## ZrSnS4(1 1 0) slab (No. 74), thickness t = 7.6 Å
DFT-PBE results
electron affinity χ: 5.45 eV

## corundum-type Ga2O3(0001) slab, thickness t = 9.0 Å
r2SCAN+rVV10 results
electron affinity χ: 3.59 eV
experiment: Ga2O3 (C2/m): electron affinity 4 eV (approximate)

## rock-salt KCl (Fm-3m), (110) surface, 13.3 Å film
rSCAN results
electron affinity χ: 1.03 eV
experiment: KCl (Fm-3m): electron affinity 0.413 eV

## RbSbF6(11-20) slab (No. 148), thickness t = 3.9 Å
r2SCAN+D3(BJ)-ATM results
electron affinity χ: 3.32 eV

## SnPtS2Se2 (No. 12), two-dimensional structure, 1 monolayer
r2SCAN+rVV10 results
electron affinity χ: 4.84 eV

## LiAlS2(11-20) slab (No. 160), thickness t = 5.7 Å
DFT-PBE results
electron affinity χ: 4.06 eV

## PbSnSSe(11-20) slab (No. 160), thickness t = 8.5 Å
HSE06@PBE results
electron affinity χ: 3.40 eV

## antifluorite Na2S (Fm-3m), (111) surface, 3.8 Å film
PBE+D3 results
electron affinity χ: 1.02 eV

## 4H-Ge(0001) slab, slab thickness 13.2 Å, H-passivated
DFT-r2SCAN results
electron affinity χ: 3.96 eV

## β-CsCl(0 0 1) slab, thickness t = 6.9 Å
DFT-PBEsol results
electron affinity χ: 1.07 eV

## SrAgSF(1 0 0) slab (No. 129), thickness t = 6.1 Å
rev-vdW-DF2 results
electron affinity χ: 3.31 eV

## rock-salt BaTe(1 1 0) slab (No. 225), thickness t = 4.9 Å
DFT-PBE results
electron affinity χ: 1.13 eV
experiment: BaTe (cubic, Fm-3m): electron affinity 1.43 eV (298 K)

## Zn2CdS3(1 0 0) slab (No. 36), thickness t = 17.8 Å
HSE06@PBE results
electron affinity χ: 3.84 eV

## Hg5STe4 (Imm2), (100) surface, 4.5 Å film
DFT-PBEsol results
electron affinity χ: 3.81 eV

## ordered In0.4Al0.6As(1 0 0) slab (No. 44), thickness t = 6.2 Å
DFT-PBEsol results
electron affinity χ: 4.87 eV

## ordered Sn0.25Si0.75(1 0 0) slab (No. 10), slab thickness 5.7 Å, H-passivated
DFT-PBEsol results
electron affinity χ: 3.64 eV

## BiSbSeTe2 (No. 11), two-dimensional structure, 2 monolayers
PBE+D3(BJ) results
electron affinity χ: 4.45 eV

## ZrNbBSi(11-20) slab (No. 160), thickness t = 3.4 Å
DFT-PBE results
electron affinity χ: 4.07 eV

## TiC(0001) slab (No. 194), thickness t = 8.6 Å
rVV10 results
electron affinity χ: 4.32 eV

## W4S3O5, two-dimensional structure
PBEsol0 results
remark: doubtful
electron affinity χ: 3.41 eV

## GaTeCl (No. 58), two-dimensional structure, 2 monolayers
PBEsol+D3(BJ) results
electron affinity χ: 4.04 eV

## MgPbO2 (P4mm), sheet, 2 layers
DFT (LDA) results
remark: doubtful
electron affinity χ: 2.85 eV

## α-SnO (P4/nmm), sheet, 2 layers
PBEsol+D3 results
electron affinity χ: 3.49 eV
experiment: SnO (P4/nmm): electron affinity 3.8 eV (printed film about 4 nm thick, UPS)

## B3 AlP(1 1 0) slab, thickness t = 13.5 Å
PBE+D3(BJ) results
electron affinity χ: 4.57 eV